First-principles data

formula, case, functional, remark, "zirconium partial atomic charge (IAO scheme, ground state) [e]"
"Hf0.5Zr0.5O2 (orthorhombic, (100) orientation) on SiO2 (amorphous)", Zr atom (bonded to 6 O at 2.13 to 2.74 Å; 1.7 Å from the defect's centre; 3.8 Å into the orthorhombic Hf0.5Zr0.5O2 from the interface) at an O vacancy (charge -2; 3.0 Å into the orthorhombic Hf0.5Zr0.5O2 from the interface) in a stack, HSE06, one small model of the interface; the alloy is an ordered stand-in, 1.12
Hf0.5Zr0.5O2/SiO2 (IL)/Si(001), Zr atom (bonded to 7 O at 2.04 to 2.40 Å; 2.3 Å from the defect's centre; 3.0 Å into the amorphous Hf0.5Zr0.5O2 from the SiO2/Hf0.5Zr0.5O2 interface nearest the channel's lower face) at an O vacancy (charge +2; 2.8 Å into the amorphous Hf0.5Zr0.5O2 from the SiO2/Hf0.5Zr0.5O2 interface nearest the channel's lower face) in a stack, HSE06, one small model of the interface; atoms move off their sites; the defect has rebonded away from its first site, 1.66